Computed values

Task: estimate the r²SCAN+rVV10 result for a film of C2/m Ta2Te3(20-1) on Fm-3m Cu(110).
Answer: interfacial work of separation 1.19 J m-2, d_min (film–substrate) 2.54 Å and V_CPD 0.299 eV

Task: estimate the r²SCAN+rVV10 result for F-43m ZnS(110) on Cmcm BaZnOS(110), fit 2.
Answer: interfacial work of separation 0.774 J m-2, d_min (film–substrate) 1.96 Å and dipole potential step across the interface 1.21 eV

Q: What does r²SCAN+rVV10 with HSE06 band edges give for Pm-3m LaAlO3(100) deposited on I-4 Cu2ZnSnS4(001)?
A: The valence band offset (LaAlO3 relative to Cu2ZnSnS4) is -2.19 eV and the conduction band offset (LaAlO3 relative to Cu2ZnSnS4) is 1.35 eV.

Q: What does r²SCAN+rVV10 with HSE06 band edges give for P-3m1 SrZn2P2(10-11) deposited on Pmc2_1 ScAlN2(010) [wurtzite (10-10)]?
A: The valence band offset (SrZn2P2 relative to ScAlN2) is 1.36 eV and the conduction band offset (SrZn2P2 relative to ScAlN2) is -1.41 eV.